First-principles data

Crystal & Symmetry & Theory & Hole eff. mass (directional harmonic avg.) [m0] & Hill-averaged shear modulus GH [GPa] & VRH-averaged elastic modulus E [GPa] & Stiffness matrix element C11 [GPa] & Stiffness matrix element C12 [GPa] \\
\hline
CsGaF4 & I-4m2 & DFT (LDA) & 4.707 & 10.93 & 29.57 & 59.92 & 12.34 \\